Formula	Symmetry	Case	Functional	Result
AlB2-type yttrium diboride	-	at 4 GPa	PET-OMAD-S (machine-learned potential)	bulk modulus B 169 GPa
In₂AlCu₃O₆	C2/m	-	PET-OMAD-S (machine-learned potential)	arithmetic mean of the Voigt and Reuss shear moduli 53.76 GPa; polycrystalline Young's modulus (Hill) 143.7 GPa; highest zone-center phonon frequency of the computed cell 689.1 cm⁻¹; formation energy referenced to the R3̄m phases of CuAlO₂ and CuInO₂ 24.90 meV/atom; νH 0.337; polycrystalline P-wave velocity 5.979 km s⁻¹